Relaxed structures from a DFT study of the aqueous cleavage of the Ge-Ge bond of GeH2(OH)-GeH3 (a cluster model of germanium) by F⁻ with NH4⁺; 3 further explicit waters, its parts already together

They can include metastable forms and fragments. Learned potentials proposed many of the starting structures.

The reactants' complex (1 F, 2 Ge, 16 H, 1 N and 4 O atoms, singlet), relaxed in B3LYP-D4 in a continuum of water:
24
pbc="F F F"
O -0.945 -0.556 1.911
Ge -0.885 -2.148 1.013
Ge 1.182 -2.274 -0.275
F -2.023 1.319 0.478
N 0.385 2.378 0.184
O 0.584 1.433 -2.533
O 1.504 0.608 2.159
O -1.813 0.266 -1.88
H -1.395 0.152 1.364
H -0.946 -3.206 2.133
H -2.153 -2.217 0.136
H 1.212 -1.199 -1.377
H 2.395 -2.059 0.653
H 1.31 -3.662 -0.936
H 0.644 2.136 -0.794
H -0.619 2.078 0.332
H 0.497 3.384 0.341
H 0.974 1.843 0.854
H -0.262 0.942 -2.367
H 1.256 0.74 -2.625
H 0.637 0.123 2.121
H 2.155 -0.028 1.824
H -1.939 0.641 -0.961
H -1.755 -0.693 -1.753

The products' complex (1 F, 2 Ge, 16 H, 1 N and 4 O atoms, singlet), relaxed in B3LYP-D4 in a continuum of water:
24
pbc="F F F"
O 0.326 2.251 -1.101
Ge 1.578 1.307 -0.138
Ge -0.088 -2.772 1.48
F 0.679 2.243 1.497
N -1.617 0.864 1.591
O 0.208 -1.425 -2.282
O 2.154 0.359 -1.683
O -1.692 0.354 -1.218
H -0.05 2.931 -0.518
H 2.848 2.099 0.188
H 1.151 0.015 0.559
H -0.411 -4.129 2.133
H 0.046 -1.7 2.576
H 1.232 -2.88 0.7
H -1.535 0.046 2.203
H -2.434 1.415 1.873
H -1.727 0.55 0.598
H -0.74 1.448 1.658
H 0.953 -0.778 -2.14
H 0.109 -1.486 -3.243
H 2.455 0.944 -2.395
H -1.226 -2.381 0.524
H -1.069 1.115 -1.295
H -1.149 -0.391 -1.565

An intermediate (1 F, 2 Ge, 16 H, 1 N and 4 O atoms, singlet), relaxed in B3LYP-D4 in a continuum of water:
24
pbc="F F F"
O -1.703 0.124 2.358
Ge -0.637 1.086 1.097
Ge 1.408 -0.228 1.067
F 0.504 2.222 -0.654
N -0.864 -1.899 -1.571
O 2.969 3.003 -0.413
O -1.954 -2.194 1.016
O -0.009 0.576 -2.561
H -1.246 0.021 3.207
H -1.655 0.953 -0.039
H -0.572 2.471 1.764
H 1.704 -0.784 -0.339
H 1.296 -1.422 2.042
H 2.612 0.631 1.506
H -1.25 -1.917 -0.594
H -0.589 -0.93 -1.875
H -1.568 -2.27 -2.217
H -0.036 -2.504 -1.609
H 2.024 2.697 -0.498
H 3.364 2.378 0.212
H -1.434 -2.873 1.472
H -1.875 -1.381 1.588
H 0.19 1.245 -1.841
H -0.681 0.995 -3.119

An intermediate (1 F, 2 Ge, 16 H, 1 N and 4 O atoms, singlet), relaxed in B3LYP-D4 in a continuum of water:
24
pbc="F F F"
O 0.144 -1.337 -1.234
Ge -1.587 -1.64 -1.539
Ge 1.207 -2.648 1.606
F -2.442 -0.72 -0.235
N -1.271 1.628 0.926
O 1.459 1.02 -1.28
O 1.448 1.082 1.507
O -0.487 2.943 -1.466
H -1.761 0.762 0.655
H -1.968 -0.933 -2.834
H -1.986 -3.088 -1.27
H 0.226 -3.229 2.726
H 2.4 -3.662 1.924
H 1.788 -1.486 2.556
H -1.816 2.135 1.63
H -0.321 1.393 1.298
H -1.138 2.215 0.072
H 0.992 0.147 -1.349
H 2.235 0.954 -1.857
H 0.251 2.29 -1.541
H 1.622 1.049 0.539
H 0.482 -1.816 -0.409
H 1.573 0.164 1.815
H -1.05 2.778 -2.238
